Calculated properties

We ran PBEsol on UCuGe(112̄0) surface (P6̄m2, no. 187) (10.2 Å film) and found that its average DOS within approximately ±0.2 eV of the Fermi level is 2.495 states/eV per atom, its spin polarization ratio near the Fermi energy is 72.63 % and its maximum atom-resolved spin moment is 2.192 μB.
When Bi replacing Te (Bi_Te) (next to 4 Ge and 2 Sn) in Sn₃Ge₃Se₄Te₂ (Cm, no. 8) (1 in 6) is calculated with HSE06 (remark: doubtful: the k-points may have missed a band edge, or a crossing of bands), the calculated width of the largest electronic gap close to EF is 0.369 eV.
Experiment gives Cu3Si (phase not stated) a formation enthalpy of -13.6 kJ/mol. When Cu₃Si (P6₃/mmc, no. 194) is calculated with HSE06 (remark: doubtful: it includes the strain energy of another functional's geometry), the formation energy from the elements is 0.0 eV per atom.
When Ag4ZnCdGe2Se6Te2 (Pm) is calculated with PET-OMAD-S (machine-learned potential), the transverse elastic wave velocity in the polycrystal is 1.500 km s⁻¹ and the Debye temperature derived from elastic moduli is 169.4 K.
We ran rVV10 on AgCoCl₃ (Cmc2₁, no. 36) (remark: not the ground state; doubtful: two programs disagree under rVV10) and found that its conduction-band effective mass is 3.42 mₑ.
We ran SevenNet-l3i5 (machine-learned potential) on Co₂PtPd (P4/mmm, no. 123) and found that its modulus of rigidity (Hill average) is 78.93 GPa, its E_VRH is 207.8 GPa, its C11 is 331.7 GPa, its C12 is 77.49 GPa, its C13 is 149.0 GPa and its C33 is 285.5 GPa.
We ran HSE06 on a (001) film of NiHfAs2 (about 13 Å thick (on the ordered crystal's own axes), with P for the outermost As) and found that its average DOS within approximately ±0.2 eV of the Fermi level is 0.257 states/eV per atom.
When AlGa₃NPAs₂ (Cm, no. 8) is calculated with PBEsol, the bulk modulus B0 is 92 GPa.